## amorphous SiO₂ with 4.1 OH/nm², reaction O-H* + Ru(EtCp)(dmpd) → O-Ru(EtCp)* + Hdmpd (Ru(EtCp)(dmpd) = (2,4-dimethylpentadienyl)(ethylcyclopentadienyl)ruthenium) at a full inhibitor layer of trimethoxy(propyl)silane (bound by Si(nPr)(OMe)3 + H* → SiC5H13O2* + CH4O; 2.8 per nm²), at a gas pressure of 10 Pa, in a 1.45 nm² simulation cell
transition-state theory on r2SCAN+rVV10 results
remark: not checked against measurements; from a constrained structure, not a true saddle; one patch of a glass that a learned potential made; the final products' energy is unknown; the slab has a lower form; with estimated vibrations
log10 of net reaction events per site per second at 150 °C, disregarding competing reactions: -42.5
log10 of net reaction events per site per second at 250 °C, disregarding competing reactions: -34.7
log10 of net reaction events per site per second at 350 °C, disregarding competing reactions: -29.4

## amorphous HfO2 with 6.7 OH per nm², reaction O-H* + RuO4 → O-RuO3(OH)*, 1.19 nm² cell, gas at 10 Pa
transition-state theory on HSE06-D3(BJ)//r2SCAN+rVV10 results
remark: r2SCAN+rVV10 missed its lab check on sticking probabilities; a structure isn't fully relaxed; one patch of a glass that a learned potential made; the product can fall back, so it assumes a further step that takes 1 s
log10 of net reaction events per site per second at 150 °C, disregarding competing reactions: -18.4
log10 of net reaction events per site per second at 250 °C, disregarding competing reactions: -17.5
log10 of net reaction events per site per second at 350 °C, disregarding competing reactions: -16.9
log10 of net reaction events per site per second at 450 °C, disregarding competing reactions: -16.4

## amorphous Ta₂O₅ with 4.7 OH/nm², reaction O-H* + Ru(acac)3 → O-Ru(acac)2* + Hacac (Ru(acac)3 = tris(acetylacetonato)ruthenium), at a gas pressure of 10 Pa, in a 1.27 nm² simulation cell
transition-state theory on r2SCAN+rVV10 results
remark: this method missed its lab check on sticking probabilities; crowded by its periodic images; one patch of a glass that a learned potential made; the slab has a lower form
log10 of net reaction events per site per second at 150 °C, disregarding competing reactions: -6.7
log10 of net reaction events per site per second at 250 °C, disregarding competing reactions: -3.1
log10 of net reaction events per site per second at 350 °C, disregarding competing reactions: -3.1
log10 of net reaction events per site per second at 450 °C, disregarding competing reactions: -3.2

## clean W(110) surface, reaction BuSH → SBu* + H* (by S-H scission; BuSH = butanethiol), at a gas pressure of 10 Pa, in a 1.13 nm² simulation cell
transition-state theory on optB88-vdW//r2SCAN+rVV10 results
remark: r2SCAN+rVV10 missed its lab check on sticking probabilities; an upper limit; no saddle was found
log10 of net reaction events per site per second at 150 °C, disregarding competing reactions: 4.4
log10 of net reaction events per site per second at 250 °C, disregarding competing reactions: 4.4
log10 of net reaction events per site per second at 350 °C, disregarding competing reactions: 4.3
log10 of net reaction events per site per second at 450 °C, disregarding competing reactions: 4.3

## bare Ru(0001), reaction benzaldehyde → C7H5O* + H* (by C-H scission), 1.01 nm² cell, gas at 10 Pa
transition-state theory on optB88-vdW//r2SCAN+rVV10 results
remark: r2SCAN+rVV10 missed its lab check on sticking probabilities; assumes that the H is carried off
log10 of net reaction events per site per second at 150 °C, disregarding competing reactions: 4.4
log10 of net reaction events per site per second at 250 °C, disregarding competing reactions: 4.3
log10 of net reaction events per site per second at 350 °C, disregarding competing reactions: 4.3
log10 of net reaction events per site per second at 450 °C, disregarding competing reactions: 4.3

## amorphous Si3N4 with 4.3 NH2 and 4.3 NH per nm², reaction N-H* + SiH3(NiPr2) → N-SiH2(NiPr2)* + H2 (SiH3(NiPr2) = (diisopropylamino)silane), 1.16 nm² cell, gas at 10 Pa
transition-state theory on HSE06-D3(BJ)//r2SCAN+rVV10 results
remark: r2SCAN+rVV10 missed its lab check on sticking probabilities; a lower path may exist; its edge-sharing tetrahedra may be unusually reactive; one patch of a glass that a learned potential made; the slab has a lower form; with estimated vibrations
log10 of net reaction events per site per second at 150 °C, disregarding competing reactions: -8.9
log10 of net reaction events per site per second at 250 °C, disregarding competing reactions: -7.8
log10 of net reaction events per site per second at 350 °C, disregarding competing reactions: -7.0
log10 of net reaction events per site per second at 450 °C, disregarding competing reactions: -6.4

## amorphous Al2O3 with 7.2 OH per nm², reaction O-[C5H15N2Si]* + MoO2Cl2 → O-MoOCl2(O[C5H15N2Si])* at a full inhibitor layer of tris(dimethylamino)(methyl)silane (bound by SiMe(NMe2)3 + H* → SiC5H15N2* + C2H7N; 1.8 per nm²), 1.11 nm² cell, gas at 10 Pa
transition-state theory on optB88-vdW//r2SCAN+rVV10 results
remark: not checked against measurements; one patch of a glass that a learned potential made; other bonds change too; the product can fall back, so it assumes a further step that takes 1 s; the slab has a lower form; with estimated vibrations
log10 of net reaction events per site per second at 250 °C, disregarding competing reactions: -6.8
log10 of net reaction events per site per second at 400 °C, disregarding competing reactions: -8.4
log10 of net reaction events per site per second at 550 °C, disregarding competing reactions: -9.5

## fluorine-terminated TiN(111) with fluorine on every site that the next nitrogen layer would occupy, reaction F* + H2 → H* + HF, at a gas pressure of 10 Pa, in a 0.93 nm² simulation cell
transition-state theory on optB88-vdW//r2SCAN+rVV10 results
remark: r2SCAN+rVV10 missed its lab check on barriers
log10 of net reaction events per site per second at 150 °C, disregarding competing reactions: -20.4
log10 of net reaction events per site per second at 250 °C, disregarding competing reactions: -16.0
log10 of net reaction events per site per second at 350 °C, disregarding competing reactions: -13.0
log10 of net reaction events per site per second at 450 °C, disregarding competing reactions: -10.9

## clean Mo(110) surface, reaction Mo(PhEt)2 → C16H19Mo* + H* (by C-H scission; Mo(PhEt)2 = bis(ethylbenzene)molybdenum) at a full inhibitor layer of butanethiol (bound by BuSH → C4H9S* + ½ H2; 5.9 per nm²), at a gas pressure of 10 Pa, in a 1.54 nm² simulation cell
transition-state theory on optB88-vdW//r2SCAN+rVV10 results
remark: not checked against measurements; a structure isn't fully relaxed; from a constrained structure, not a true saddle; the final products' energy is unknown; the inhibitors move aside, over an unknown barrier; with estimated vibrations
log10 of net reaction events per site per second at 150 °C, disregarding competing reactions: -47.9
log10 of net reaction events per site per second at 250 °C, disregarding competing reactions: -39.2
log10 of net reaction events per site per second at 350 °C, disregarding competing reactions: -33.2